Q: What does DFT-r2SCAN give for bulk GaAs (F-43m) in which 3.12% of the arsenic sites are occupied by sulfur (impurity density 6.9×10²⁰ cm⁻³) (periodically repeated neutral dopants, lattice constants fixed at the undoped r2SCAN values, no SOC) (remark: the same calculation in HSE06 missed its lab check)?
A: The computed change in the band gap (undoped host with as many electrons in jellium) is -0.004 eV.

Task: estimate the TASK on r2SCAN geometries result for F-43m 3C-SiC with 1.56% Te occupancy of the Si site (7.6×10²⁰ cm⁻³) (periodically repeated neutral dopants, lattice constants fixed at the undoped r2SCAN values, no SOC) (remark: the same calculation in HSE06 missed its lab check).
Answer: computed change in the band gap (undoped host with as many electrons in jellium) -0.045 eV, optical effective mass (undoped host with as many electrons in jellium) 0.346 m_e and unscreened plasma energy (undoped host with as many electrons in jellium) 2.45 eV

Q: What does HSE06 on r2SCAN geometries give for Si3Ge (P-4m2) containing 1.5×10²¹ cm⁻³ of substitutional P_Ge (12.5% of the Ge sublattice) (chemically ordered alloy, periodic neutral impurities, r2SCAN lattice of the undoped host, spin-orbit coupling neglected) (remark: this method missed its lab check)?
A: The computed change in the band gap (undoped host with as many electrons in jellium) is -0.058 eV.

Q: What does DFT-r2SCAN give for bulk InP (F-43m) in which 3.7% of the indium sites are occupied by beryllium (impurity density 7.3×10²⁰ cm⁻³) (periodic dopant array, charge state q = 0, cell fixed to the undoped r2SCAN+rVV10 lattice, no SOC) (remark: the same calculation in HSE06 missed its lab check)?
A: The computed change in the band gap (undoped host with as many holes in jellium) is 0.014 eV, the rise of the absorption edge (undoped host with as many holes in jellium) is 0.373 eV, the optical effective mass (undoped host with as many holes in jellium) is 0.520 m_e and the unscreened plasma energy (undoped host with as many holes in jellium) is 1.39 eV.

Task: estimate the HSE06 on r2SCAN geometries result for F-43m 3C-SiC with 1.56% P occupancy of the C site (7.6×10²⁰ cm⁻³) (periodically repeated neutral dopants, lattice constants fixed at the undoped r2SCAN values, no SOC) (remark: this method missed its lab check).
Answer: computed change in the band gap (undoped host with as many electrons in jellium) -0.034 eV, optical effective mass (undoped host with as many electrons in jellium) 0.332 m_e and unscreened plasma energy (undoped host with as many electrons in jellium) 1.77 eV

Q: What does HSE06 on r2SCAN geometries give for P-doped 3C-SiC (F-43m) with 6.25% of the Si sites substituted (3.0×10²¹ cm⁻³) (periodically repeated neutral dopants, lattice constants fixed at the undoped r2SCAN values, no SOC) (remark: this method missed its lab check)?
A: The computed change in the band gap (undoped host with as many electrons in jellium) is -0.108 eV, the optical effective mass (undoped host with as many electrons in jellium) is 0.392 m_e and the unscreened plasma energy (undoped host with as many electrons in jellium) is 3.26 eV.

Q: What does TASK on r2SCAN geometries give for bulk InP (F-43m) in which 1.56% of the indium sites are occupied by magnesium (impurity density 3.1×10²⁰ cm⁻³) (periodic dopant array, charge state q = 0, cell fixed to the undoped r2SCAN+rVV10 lattice, no SOC) (remark: the same calculation in HSE06 missed its lab check)?
A: The computed change in the band gap (undoped host with as many holes in jellium) is 0.007 eV, the rise of the absorption edge (undoped host with as many holes in jellium) is 0.220 eV, the optical effective mass (undoped host with as many holes in jellium) is 0.488 m_e and the unscreened plasma energy (undoped host with as many holes in jellium) is 0.931 eV.

Q: What does DFT-r2SCAN give for 3C-SiC (F-43m) with As on 1.56% of the Si sites (7.6×10²⁰ cm⁻³) (periodic array of neutral dopants, at the undoped r2SCAN lattice, no spin-orbit coupling) (remark: the same calculation in HSE06 missed its lab check)?
A: The computed change in the band gap (undoped host with as many electrons in jellium) is -0.006 eV, the optical effective mass (undoped host with as many electrons in jellium) is 0.343 m_e and the unscreened plasma energy (undoped host with as many electrons in jellium) is 1.74 eV.

Q: What does HSE06 on r2SCAN geometries give for In-substituted Ge (Fd-3m, dopant site fraction 3.12%, dopant density 1.4×10²¹ cm⁻³) (regularly spaced neutral dopants, constrained to the pristine r2SCAN cell, no SO coupling, CBM assigned to the L point) (remark: this method missed its lab check; the band edge that is followed isn't the host's outermost in this method)?
A: The computed change in the band gap (undoped host with as many holes in jellium) is -0.017 eV.

Q: What does TASK on r2SCAN geometries give for GaN:Te (P6_3mc, N_Te = 6.1×10²⁰ cm⁻³, substitutional on 1.39% of the N sublattice) (periodically repeated neutral dopants, lattice constants fixed at the undoped r2SCAN values, no SOC) (remark: the same calculation in HSE06 missed its lab check)?
A: The computed change in the band gap (undoped host with as many electrons in jellium) is -0.024 eV, the rise of the absorption edge (undoped host with as many electrons in jellium) is 1.050 eV, the optical effective mass (undoped host with as many electrons in jellium) is 0.362 m_e and the unscreened plasma energy (undoped host with as many electrons in jellium) is 1.53 eV.

Task: estimate the TASK on r2SCAN geometries result for Sb-doped 3C-SiC (F-43m) with 6.25% of the Si sites substituted (3.0×10²¹ cm⁻³) (periodically repeated neutral dopants, lattice constants fixed at the undoped r2SCAN values, no SOC) (remark: the same calculation in HSE06 missed its lab check).
Answer: computed change in the band gap (undoped host with as many electrons in jellium) -0.087 eV, optical effective mass (undoped host with as many electrons in jellium) 0.382 m_e and unscreened plasma energy (undoped host with as many electrons in jellium) 3.30 eV

Task: estimate the HSE06 on r2SCAN geometries result for SnO2 (space group P42/mnm) with 1.56% of the O atoms replaced by F (8.6×10²⁰ cm⁻³) (periodically repeated neutral dopants, lattice constants fixed at the undoped r2SCAN values, no SOC) (remark: this method missed its lab check).
Answer: computed change in the band gap (undoped host with as many electrons in jellium) -0.086 eV, rise of the absorption edge (undoped host with as many electrons in jellium) 1.238 eV, optical effective mass (undoped host with as many electrons in jellium) 0.354 m_e and unscreened plasma energy (undoped host with as many electrons in jellium) 1.83 eV

Task: estimate the DFT-r2SCAN result for bulk ZnO (P63mc) in which yttrium occupies 6.25% of the zinc positions (impurity density 2.6×10²¹ cm⁻³) (periodically repeated neutral dopants, lattice constants fixed at the undoped r2SCAN values, no SOC) (remark: the same calculation in HSE06 missed its lab check).
Answer: computed change in the band gap (undoped host with as many electrons in jellium) -0.057 eV, rise of the absorption edge (undoped host with as many electrons in jellium) 1.958 eV, optical effective mass (undoped host with as many electrons in jellium) 0.583 m_e and unscreened plasma energy (undoped host with as many electrons in jellium) 2.50 eV

Task: estimate the TASK on r2SCAN geometries result for bulk InP (F-43m) in which 1.56% of the indium sites are occupied by beryllium (impurity density 3.1×10²⁰ cm⁻³) (periodic dopant array, charge state q = 0, cell fixed to the undoped r2SCAN+rVV10 lattice, no SOC) (remark: the same calculation in HSE06 missed its lab check).
Answer: computed change in the band gap (undoped host with as many holes in jellium) 0.007 eV, rise of the absorption edge (undoped host with as many holes in jellium) 0.220 eV, optical effective mass (undoped host with as many holes in jellium) 0.488 m_e and unscreened plasma energy (undoped host with as many holes in jellium) 0.931 eV

Q: What does DFT-r2SCAN give for F-43m InP with [Ge_P] = 1.2×10²¹ cm⁻³ (6.25% of P sites) (periodic dopant array, charge state q = 0, cell fixed to the undoped r2SCAN+rVV10 lattice, no SOC) (remark: the same calculation in HSE06 missed its lab check)?
A: The computed change in the band gap (undoped host with as many holes in jellium) is 0.024 eV, the rise of the absorption edge (undoped host with as many holes in jellium) is 0.541 eV, the optical effective mass (undoped host with as many holes in jellium) is 0.547 m_e and the unscreened plasma energy (undoped host with as many holes in jellium) is 1.76 eV.

Q: What does TASK on r2SCAN+rVV10 geometries give for V-doped 2H-WS2 (P63/mmc) with 2% of W sites substituted (3.7×10²⁰ cm⁻³) (layered bulk, neutral dopants in a periodic supercell, undoped r2SCAN+rVV10 lattice parameters, without SOC) (remark: the same calculation in HSE06 missed its lab check)?
A: The computed change in the band gap (undoped host with as many holes in jellium) is 0.003 eV, the optical effective mass (undoped host with as many holes in jellium) is 0.686 m_e and the unscreened plasma energy (undoped host with as many holes in jellium) is 0.859 eV.

Q: What does r2SCAN on r2SCAN+rVV10 geometries give for Re-doped 2H-MoSe2 (P63/mmc) with 3.12% of Mo sites substituted (5.0×10²⁰ cm⁻³) (layered bulk, neutral dopants in a periodic supercell, undoped r2SCAN+rVV10 lattice parameters, without SOC) (remark: the same calculation in HSE06 missed its lab check)?
A: The computed change in the band gap (undoped host with as many electrons in jellium) is -0.002 eV.

Task: estimate the LAK on r2SCAN+rVV10 geometries result for V-doped 2H-MoSe2 (P63/mmc) with 2% of Mo sites substituted (3.2×10²⁰ cm⁻³) (layered bulk, neutral dopants in a periodic supercell, undoped r2SCAN+rVV10 lattice parameters, without SOC) (remark: the same calculation in HSE06 missed its lab check).
Answer: computed change in the band gap (undoped host with as many holes in jellium) 0.001 eV, optical effective mass (undoped host with as many holes in jellium) 0.945 m_e and unscreened plasma energy (undoped host with as many holes in jellium) 0.686 eV

Task: estimate the TASK on r2SCAN geometries result for bulk SiGe (F-43m) in which 3.12% of the silicon sites are occupied by antimony (impurity density 7.3×10²⁰ cm⁻³) (chemically ordered alloy, periodic neutral impurities, r2SCAN lattice of the undoped host, spin-orbit coupling neglected) (remark: the same calculation in HSE06 missed its lab check).
Answer: computed change in the band gap (undoped host with as many electrons in jellium) -0.025 eV, optical effective mass (undoped host with as many electrons in jellium) 0.352 m_e and unscreened plasma energy (undoped host with as many electrons in jellium) 1.69 eV

Task: estimate the DFT-r2SCAN result for Si3Ge (space group P-4m2) in which Bi replaces 2.08% of the Si atoms (7.5×10²⁰ cm⁻³) (ordered alloy, periodic array of neutral dopants, site beside 2 Si and 2 Ge, at the undoped r2SCAN lattice, site symmetry mm2, no spin-orbit coupling) (remark: the same calculation in HSE06 missed its lab check; another form is close in energy, and other methods may prefer it).
Answer: computed change in the band gap (undoped host with as many electrons in jellium) -0.001 eV

Task: estimate the HSE06 on r2SCAN geometries result for bulk ZnO (P63mc) in which niobium occupies 6.25% of the zinc positions (impurity density 2.6×10²¹ cm⁻³) (periodically repeated neutral dopants, lattice constants fixed at the undoped r2SCAN values, no SOC) (remark: this method missed its lab check).
Answer: computed change in the band gap (undoped host with as many electrons in jellium) -0.273 eV, rise of the absorption edge (undoped host with as many electrons in jellium) 1.819 eV, optical effective mass (undoped host with as many electrons in jellium) 0.531 m_e and unscreened plasma energy (undoped host with as many electrons in jellium) 2.62 eV

Q: What does TASK on r2SCAN geometries give for Si (Fd-3m) with As on 1.56% of the Si sites (7.7×10²⁰ cm⁻³) (periodic array of neutral dopants, at the undoped r2SCAN lattice, no spin-orbit coupling) (remark: the same calculation in HSE06 missed its lab check)?
A: The computed change in the band gap (undoped host with as many electrons in jellium) is -0.018 eV, the optical effective mass (undoped host with as many electrons in jellium) is 0.348 m_e and the unscreened plasma energy (undoped host with as many electrons in jellium) is 1.75 eV.

Q: What does HSE06 on r2SCAN geometries give for Si3Ge (space group P-4m2) with 12.5% of the Ge atoms replaced by As (1.5×10²¹ cm⁻³) (chemically ordered alloy, periodic neutral impurities, r2SCAN lattice of the undoped host, spin-orbit coupling neglected) (remark: this method missed its lab check)?
A: The computed change in the band gap (undoped host with as many electrons in jellium) is -0.058 eV.

Task: estimate the LAK on r2SCAN geometries result for B-doped 4H-SiC (P6₃mc, 1.3×10²¹ cm⁻³, 2.78% of Si sites substituted) (periodic neutral impurity centers of 3m symmetry, hexagonal site with a first shell of 4 C, pristine r2SCAN lattice vectors, non-SOC calculation) (remark: the same calculation in HSE06 missed its lab check; another form is close in energy, and other methods may prefer it).
Answer: computed change in the band gap (undoped host with as many holes in jellium) 0.035 eV, optical effective mass (undoped host with as many holes in jellium) 1.06 m_e and unscreened plasma energy (undoped host with as many holes in jellium) 1.32 eV

Q: What does TASK on r2SCAN geometries give for bulk InAs (F-43m) in which 3.12% of the indium sites are occupied by cadmium (impurity density 5.6×10²⁰ cm⁻³) (periodic dopant array, charge state q = 0, cell fixed to the undoped r2SCAN+rVV10 lattice, no SOC) (remark: the same calculation in HSE06 missed its lab check)?
A: The computed change in the band gap (undoped host with as many holes in jellium) is 0.012 eV, the rise of the absorption edge (undoped host with as many holes in jellium) is 0.376 eV, the optical effective mass (undoped host with as many holes in jellium) is 0.462 m_e and the unscreened plasma energy (undoped host with as many holes in jellium) is 1.29 eV.

Task: estimate the HSE06 on r2SCAN geometries result for bulk InP (F-43m) in which 3.7% of the phosphorus sites are occupied by silicon (impurity density 7.3×10²⁰ cm⁻³) (periodic dopant array, charge state q = 0, cell fixed to the undoped r2SCAN+rVV10 lattice, no SOC) (remark: this method missed its lab check).
Answer: computed change in the band gap (undoped host with as many holes in jellium) -0.012 eV, rise of the absorption edge (undoped host with as many holes in jellium) 0.377 eV, optical effective mass (undoped host with as many holes in jellium) 0.496 m_e and unscreened plasma energy (undoped host with as many holes in jellium) 1.42 eV

Q: What does LAK on r2SCAN geometries give for heavily doped InGaZnO4 (R3m) in which 3.1×10²¹ zirconium atoms per cm³ replace 25% of the gallium atoms (Ga and Zn ordered into separate layers, periodic impurities in the neutral charge state, lattice vectors from r2SCAN before doping, SOC off) (remark: the same calculation in HSE06 missed its lab check)?
A: The computed change in the band gap (undoped host with as many electrons in jellium) is 0.034 eV, the rise of the absorption edge (undoped host with as many electrons in jellium) is 2.003 eV, the optical effective mass (undoped host with as many electrons in jellium) is 0.644 m_e and the unscreened plasma energy (undoped host with as many electrons in jellium) is 2.56 eV.

Q: What does TASK on r2SCAN geometries give for heavily doped InGaZnO4 (R3m) in which 1.4×10²¹ fluorine atoms per cm³ replace 2.78% of the oxygen atoms (crystal with Ga and Zn in separate layers, periodic array of neutral dopants, site beside 1 Ga and 3 Zn, at the undoped r2SCAN lattice, site symmetry m, no spin-orbit coupling) (remark: the same calculation in HSE06 missed its lab check; another form is close in energy, and other methods may prefer it)?
A: The computed change in the band gap (undoped host with as many electrons in jellium) is -0.034 eV, the rise of the absorption edge (undoped host with as many electrons in jellium) is 1.243 eV, the optical effective mass (undoped host with as many electrons in jellium) is 0.473 m_e and the unscreened plasma energy (undoped host with as many electrons in jellium) is 1.99 eV.

Q: What does HSE06 on r2SCAN geometries give for ZnO:F (P6_3mc, N_F = 8.8×10²⁰ cm⁻³, substitutional on 2.08% of the O sublattice) (periodically repeated neutral dopants, lattice constants fixed at the undoped r2SCAN values, no SOC) (remark: this method missed its lab check)?
A: The computed change in the band gap (undoped host with as many electrons in jellium) is -0.105 eV, the rise of the absorption edge (undoped host with as many electrons in jellium) is 1.056 eV, the optical effective mass (undoped host with as many electrons in jellium) is 0.411 m_e and the unscreened plasma energy (undoped host with as many electrons in jellium) is 1.72 eV.

Task: estimate the DFT-r2SCAN result for β-Ga2O3 (space group C2/m) doped with 6.3×10²⁰ cm⁻³ F substituting for 1.11% of the O (charge-neutral periodic doping, site bonded to 3 gallium atoms (1 tetrahedral), cell fixed to the undoped r2SCAN lattice, dopant site symmetry m, no spin-orbit interaction) (remark: the same calculation in HSE06 missed its lab check; another form is close in energy, and other methods may prefer it).
Answer: computed change in the band gap (undoped host with as many electrons in jellium) -0.008 eV, rise of the absorption edge (undoped host with as many electrons in jellium) 0.840 eV, optical effective mass (undoped host with as many electrons in jellium) 0.389 m_e and unscreened plasma energy (undoped host with as many electrons in jellium) 1.50 eV

Task: estimate the HSE06 on r2SCAN geometries result for F-43m 3C-SiC with 1.56% Te occupancy of the C site (7.6×10²⁰ cm⁻³) (periodically repeated neutral dopants, lattice constants fixed at the undoped r2SCAN values, no SOC) (remark: this method missed its lab check).
Answer: computed change in the band gap (undoped host with as many electrons in jellium) -0.058 eV, optical effective mass (undoped host with as many electrons in jellium) 0.357 m_e and unscreened plasma energy (undoped host with as many electrons in jellium) 2.41 eV

Task: estimate the HSE06 on r2SCAN geometries result for Si (Fd-3m) with As on 3.12% of the Si sites (1.5×10²¹ cm⁻³) (periodic array of neutral dopants, at the undoped r2SCAN lattice, no spin-orbit coupling) (remark: this method missed its lab check).
Answer: computed change in the band gap (undoped host with as many electrons in jellium) -0.055 eV, optical effective mass (undoped host with as many electrons in jellium) 0.353 m_e and unscreened plasma energy (undoped host with as many electrons in jellium) 2.46 eV